r2SCAN predicts that CaAu8In3 (R3m) has a width of hyperbolic range of 0.00 eV and a mean interband ε2 from 800 to 2500 nm of 42. r2SCAN predicts that Rb3Ho(BO3)2 (P-3m1) has a distance to the next valence band of 0.23 eV. r2SCAN predicts that Ba2Mg(PO4)2 (P2_1/c) has a gap slope with pressure of 60.8 meV/GPa, a theoretical gap slope with log volume of -4.56 eV, a theoretical least direct gap slope with log volume of -4.62 eV and a hydrostatic bulk modulus of 75.1 GPa. r2SCAN gives Na3Li(NO3)4 (R32) an energy of formation of -0.97 eV per atom.